First-principles data

Calculations on PbBrCl in Pnma with rev-vdW-DF2 yield a heat of formation of -1.15 eV per atom.